Simulation summary

When Pt<sub>2</sub>Rh<sub>2</sub>V<sub>3</sub>Ti (Fmmm, orthorhombic) is calculated with r2SCAN, the crystal density is 11.82 g/cm³, the mean nearest-neighbour distance is 2.693 angstrom, the unit cell dimension a is 7.518 angstrom, the unit-cell edge length b is 7.713 angstrom, the cell length c is 7.722 angstrom and the mean V–neighbor distance (12 nearest neighbors) is 2.705 angstrom.
When ordered In<sub>0.2</sub>Al<sub>0.8</sub>Sb<sub>0.2</sub>As<sub>0.8</sub> (Imm2, orthorhombic) (+1.5% biaxial strain in the (001) plane) is calculated with r2SCAN, the first-shell As bond distance (max.) is 2.635 angstrom and the ε<sub>zz</sub> (z normal to the (001) plane) is -1.503 %.
When Ba<sub>4</sub>Ge<sub>3</sub>O<sub>10</sub> (I4/mmm, tetragonal) (+1.5% uniaxial strain along [110]) is calculated with optPBE-vdW, the elastic strain energy is 1.941 meV atom⁻¹ and the longitudinal stress in uniaxial tension (+) or compression (−) is 3.227 GPa.
When ordered Ga<sub>0.5</sub>Al<sub>0.5</sub>N (R3m, rhombohedral) is calculated with PET-OMAD-S (machine-learned potential), the bulk modulus B is 188 GPa.